DFT results

crystal; case; theory; remark; thermochemical threshold energy at 0 K [eV]
the gas-phase dissociative ionization e⁻ + CuCl(SMe2) → Cu(SMe2)⁺ + Cl + 2 e⁻; -; B2GP-PLYP-D3(BJ)//ωB97X-D3(BJ); not checked against measurements; 10.59
e + TeS → Te+ + S- + e (ion-pair production, gas phase); -; r²SCAN-D4//ωB97X-D3(BJ); not checked against measurements; 10.42
process e⁻ + Rh(OAc)3 → Rh(OAc)2⁻ + OAc (DEA, gas phase); -; ωB97M-V//ωB97X-D3(BJ); not checked against measurements; 1.31
gas-phase reaction e + Co(CO)2(NO) → CO⁺ + Co(CO)(NO) + 2e; -; PBE0-D3(BJ)//ωB97X-D3(BJ); not checked against measurements; 15.42
the gas-phase dissociative electron attachment e⁻ + AlMe(NMe2)2 → AlMe(NMe2)⁻ + NMe2; -; ωB97M-V//ωB97X-D3(BJ); not checked against measurements; 2.93
gas-phase dissociative electron attachment e⁻ + HNEtMe → CH2NHMe⁻ + CH3; parent molecule: ethylmethylamine; B2GP-PLYP-D3(BJ)//ωB97X-D3(BJ); not checked against measurements; 3.92
gas-phase dissociative ionization e⁻ + SiMe3(NH2) → SiMe3⁺ + NH2 + 2 e⁻; -; ωB97M-V//ωB97X-D3(BJ); not checked against measurements; 10.77
gas-phase dissociative electron attachment e⁻ + IrCp(CO)(py) → IrCp(py)⁻ (rearranged) + CO; py: pyridine; r²SCAN-D4//ωB97X-D3(BJ); not checked against measurements; 1.39
gas-phase dissociative ionization e⁻ + In(allyl)Me2 → InMe2 + allyl⁺ + 2 e⁻; -; PBE0-D3(BJ)//ωB97X-D3(BJ); not checked against measurements; 10.14
the gas-phase dissociative ionization e⁻ + InCl3(PH3) → InCl3 + PH3⁺ + 2 e⁻; -; PBE0-D3(BJ)//ωB97X-D3(BJ); not checked against measurements; 10.46
gas-phase EI fragmentation SiH(NH2)3 + e⁻ → [Si(NH2)3]⁺ + H + 2e⁻; -; PBE0-D3(BJ)//ωB97X-D3(BJ); not checked against measurements; 9.25
dissociative attachment process e + SO2H2 → O⁻ + S(O)H2 in the gas phase; -; B2GP-PLYP-D3(BJ)//ωB97X-D3(BJ); not checked against measurements; 2.92
gas-phase electron-impact dissociative ionization RuOCl4 + e⁻ → O⁺ + RuCl4 + 2e⁻; -; CCSD(T)//ωB97X-D3(BJ); "not checked against measurements; some of this molecule's thresholds have a large triples correction; a ground state's spin is unsure"; 16.99
CF3⁻ formation from GeH2(CF3) by gas-phase DEA with loss of neutral GeH2; -; ωB97M-V//ωB97X-D3(BJ); not checked against measurements; 0.24
gas-phase dissociative electron attachment e⁻ + Hf(EtCp)(NMe2)2 → Hf(NMe2)2⁻ + EtCp; -; B2GP-PLYP-D3(BJ)//ωB97X-D3(BJ); not checked against measurements; 4.39
process e⁻ + CH3CF2 → CF2⁻ + CH3 (DEA, gas phase); parent molecule: 1,1-difluoroethyl radical; PBE0-D3(BJ)//ωB97X-D3(BJ); not checked against measurements; 2.49
gas-phase DEA reaction CF3COF + e⁻ → CF2CFO⁻ + F; parent molecule: trifluoroacetyl fluoride; ωB97M-V//ωB97X-D3(BJ); not checked against measurements; 2.89
gas-phase dissociative ionization e⁻ + Ru(allyl)2(CO) → Ru(allyl)(CO)⁺ + allyl + 2 e⁻; -; PBE0-D3(BJ)//ωB97X-D3(BJ); not checked against measurements; 9.80
gas-phase dissociative ionization e⁻ + SnCl2(NCMe) → SnCl2⁺ + MeCN + 2 e⁻; NCMe: acetonitrile; ωB97M-V//ωB97X-D3(BJ); not checked against measurements; 10.57
gas-phase dissociative ionization e⁻ + GeCl2(PMe3) → GeCl(PMe3) + Cl⁺ + 2 e⁻; -; B2GP-PLYP-D3(BJ)//ωB97X-D3(BJ); not checked against measurements; 16.85
gas-phase dissociative ionization e⁻ + AsMe2Ph → AsMePh + CH3⁺ + 2 e⁻; -; B2GP-PLYP-D3(BJ)//ωB97X-D3(BJ); not checked against measurements; 12.42
gas-phase electron-impact dissociative ionization SiF3(NCO) + e⁻ → F⁺ + SiF2(NCO) + 2e⁻; -; ωB97M-V//ωB97X-D3(BJ); not checked against measurements; 24.46
gas-phase ion-pair formation e⁻ + GaH2(OiPr) → GaH2⁻ + OiPr⁺ (rearranged) + e⁻; -; ωB97M-V//ωB97X-D3(BJ); not checked against measurements; 8.41
gas-phase dissociative electron attachment e⁻ + TeMe(SiH3) → Te(SiH3) + CH3⁻; -; CCSD(T)//ωB97X-D3(BJ); not checked against measurements; 2.12